First-principles data

SevenNet-0 (machine-learned potential) gives ScPtAu2 (P4/mmm) a C44 of 21.75 GPa, a Poisson's ratio (Voigt–Reuss–Hill average) of 0.423, a longitudinal acoustic velocity (polycrystalline average) of 3.399 km s⁻¹, a S-wave velocity of the polycrystalline material of 1.242 km s⁻¹ and an elastic-constant Debye temperature T_D of 161.9 K.

PET-OMat-S (machine-learned potential) gives rhombohedral Ag₅PdAl₉ (R3, #146) (biaxial ε_∥ = +3.6%, (10-10) plane) a cell volume per atom of 18 Å³ per atom.

DFT-PBEsol gives monoclinic Ba₂CaTaO₆ (C2/m, #12) (biaxial ε_∥ = -1%, (001) plane) a cell volume per atom of 15 Å³ per atom.

DFT (r2SCAN) gives tetragonal Ba₂PbSi₂O₇ (I4/mmm, #139) (at 10 gigapascals) a cell volume per atom of 12 Å³ per atom.

HSE12 predicts that RuCoAg2Al6 (P3m1) has a cell volume per atom of 16 Å³ per atom.

DFT (r2SCAN) predicts that Ni3AgIn5 (I-4m2) has an E_f of -0.1 eV atom⁻¹.

DFT-PBEsol gives tetragonal MgPb₄SSe₄ (I4/m, #87) (+1% (001) biaxial strain, out-of-plane dimension fixed) a hole eff. mass (directional harmonic avg.) of 0.182 mₑ, a strain energy of 2.194 meV/atom and a half-trace of the in-plane stress tensor (compression negative) of 1.412 GPa.

MACE-MPA-0 (machine-learned potential) predicts that TiTaWCo (F-43m) has a G_H of 77.28 GPa, an E_VRH of 207.1 GPa, a C11 of 341.6 GPa, a C12 of 152.7 GPa, a C44 of 67.55 GPa and a Poisson's ratio (Voigt–Reuss–Hill average) of 0.340.

MACE-MPA-0 (machine-learned potential) predicts that tetragonal Pd₂AuIn (P4/mmm, #123) has a G_H of 45.13 GPa, an E_VRH of 121.6 GPa, a C11 of 185.2 GPa, a C12 of 99.85 GPa, a C13 of 117.5 GPa and a C33 of 158.4 GPa.

DFT (r2SCAN) gives tetragonal RhNiCu₃Al₅ (P4mm, #99) (biaxial ε_∥ = +2%, (100) plane) a cell length c of 14.73 angstrom, a ρ_calc of 6.276 g cm⁻³, an avg. NN distance r_NN of 2.546 angstrom, a distance from aluminum to the closest atom in its first coordination shell of 2.490 angstrom, a distance from Al to its farthest first-shell neighbor of 3.031 angstrom and a lattice strain perpendicular to the (100) planes of -2.832 %.

rev-vdW-DF2 gives Ta5S8 (C2/m) (+1.6% biaxial strain in the (100) plane) a cell volume per atom of 18 Å³ per atom.

DFT-PBEsol predicts that trigonal FrCsNaSb (P-3m1, #164) has an E_f of -0.4 eV atom⁻¹.

r2SCANh gives orthorhombic BaSrAl₄S₄Se₄ (C222, #21) a computed band gap of 4.4 eV.

DFT-PBEsol gives MoPtGe (Pnma) a cell volume per atom of 15 Å³ per atom.

DFT-PBEsol gives hexagonal HfWSi (P-62m, #189) a cell volume per atom of 16 Å³ per atom.

hybrid DFT (HSE06) gives full-Heusler Cu₂MnSn (parallel spin configuration) a magnetic moment of 1.1 μ_B/atom. In experiments on Cu2MnSn (Fm-3m), the saturation moment per atom is 1.02 μB.

DFT (r2SCAN) gives tetragonal Ru₄Pd₄Ni (I4/mmm, #139) (uniaxial [001] strain of +3%, laterally clamped) an avg. NN distance r_NN of 2.625 angstrom, a distance from nickel to the closest atom in its first coordination shell of 2.725 angstrom and a distance from Ni to its farthest first-shell neighbor of 2.816 angstrom.

r2SCAN+SOC gives cubic TiMo (Fd-3m, #227) (remark: doubtful) a mean magnitude of the group velocity on the Fermi surface of 3.940 10⁵ m/s.

MS-PBEl gives NbTiMoS6 (P3m1) (-2% biaxial strain in the (0001) plane) (remark: doubtful: the average over energy may be far from the value at the Fermi level itself, and can even change the other way) a density of states N(E) averaged over approximately E_F ± 0.2 eV of 0.362 states/eV per atom.

DFT (r2SCAN) predicts that triclinic Ta₄Nb₇ (P-1, #2) (biaxial ε_∥ = -1.5%, (001) plane) has a lattice parameter along the a axis of 2.826 angstrom, a cell length b of 7.082 angstrom, a cell length c of 9.964 angstrom, a ρ_calc of 11.62 g cm⁻³, an avg. NN distance r_NN of 2.813 angstrom and a distance from niobium to the closest atom in its first coordination shell of 2.790 angstrom.

MACE-MPA-0 (machine-learned potential) gives tetragonal KScRu₂O₆ (P4/mmm, #123) a cell volume per atom of 12 Å³ per atom.

DFT (r2SCAN) gives orthorhombic ordered Bi₂Se₀.₅Te₂.₅ (Imm2, #44) a cell volume per atom of 33 Å³ per atom.

DFT (r2SCAN) gives Fe2Pt2Ni3 (Cmmm) a cell volume per atom of 13 Å³ per atom.

DFT-PBEsol gives Al2PAs (P4/mmm) a computed band gap of 0.0 eV.

DFT (r2SCAN) predicts that tetragonal CsMg₄N₂As (P4/mmm, #123) has an electron effective mass m* of 0.21 mₑ.

DFT-PBEsol gives tetragonal Nb₄Cr (I4/m, #87) a cell volume per atom of 16 Å³ per atom.

MACE-MPA-0 (machine-learned potential) gives Co8Ag (I4/mmm) a lowest Γ-point phonon frequency excluding acoustic modes (imaginary reported as negative) of 111.1 1/cm.

HSE06+D3 predicts that 1T-SnSe₂ (P-3m1, #164) has an electron effective mass m* of 0.36 mₑ. In experiments on SnSe2 (P-3m1), the electron mass is 2.9 m_e (trigonal, density-of-states).

PBEsol+DMFT gives hexagonal TaPd₂Al (P6₃/mmc, #194) a computed band gap of 0.0 eV.

hybrid DFT (HSE06) predicts that tetragonal Pt₄CoAl₅ (P4/mmm, #123) (cell parameters taken from Rh₄CoAl₅) has a computed band gap of 0.0 eV.

DFT-PBEsol gives rhombohedral Mg₂Mn₂S₃Se (R3m, #160) (remark: not the ground state) a maximum site-projected spin moment of 4.286 Bohr magnetons.

DFT (r2SCAN) gives orthorhombic BaCuPb₂ (Cmcm, #63) a bulk modulus K of 43 GPa.